When Ag3Pt (I4/mmm) is calculated with r2SCAN+SOC, the theoretical E_g is 0.00 eV.